Crystal; Case; Theory; Remark; Reaction threshold energy from thermochemistry at 0 K [eV]
F-loss channel forming SbBr2⁻ in DEA to gaseous SbFBr2; -; PBE0-D3(BJ)//ωB97X-D3(BJ); "not checked against measurements; a ground state's spin is unsure"; 2.42
reaction RhF(NH2)(g) + e⁻ → Rh(NH2)(g) + F⁻(g); -; r²SCAN-D4//ωB97X-D3(BJ); "not checked against measurements; a ground state's spin is unsure"; 1.13
reaction IrO2I2(g) + e⁻ → IrOI2(g) + O⁻(g); -; r²SCAN-D4//ωB97X-D3(BJ); not checked against measurements; 2.38
reaction SiBrI3(g) + e⁻ → SiI3(g) + Br⁻(g); -; ωB97M-V//ωB97X-D3(BJ); not checked against measurements; 0.33
H-loss channel forming MoO2⁻ in DEA to gaseous MoO2H; -; ωB97M-V//ωB97X-D3(BJ); not checked against measurements; 0.94
the gas-phase dissociative ionization e⁻ + RuO2F → RuOF + O⁺ + 2 e⁻; -; ωB97M-V//ωB97X-D3(BJ); "not checked against measurements; a ground state's spin is unsure"; 18.08
gas-phase ion-pair formation e⁻ + EtCOOH → CH2C(O)OH⁻ + CH3⁺ + e⁻; parent molecule: propionic acid; ωB97M-V//ωB97X-D3(BJ); not checked against measurements; 11.68
gas-phase dissociative electron attachment e⁻ + Si(allyl)Cl3 → Si(allyl)Cl2 + Cl⁻; -; ωB97M-V//ωB97X-D3(BJ); not checked against measurements; 1.27
gas-phase ion-pair formation e⁻ + TiCpF → TiCp⁺ + F⁻ + e⁻; -; B2GP-PLYP-D3(BJ)//ωB97X-D3(BJ); not checked against measurements; 8.91
gas-phase dissociative electron attachment e⁻ + InH3(SMe2) → InH3⁻ + Me2S; -; ωB97M-V//ωB97X-D3(BJ); not checked against measurements; 0.13
dissociative attachment of a free electron to an isolated PbS molecule to form Pb⁻ and S; -; ωB97M-V//ωB97X-D3(BJ); not checked against measurements; 3.31
gas-phase dissociative electron attachment e⁻ + MgCpBr → MgCp⁻ + Br; -; B2GP-PLYP-D3(BJ)//ωB97X-D3(BJ); not checked against measurements; 3.32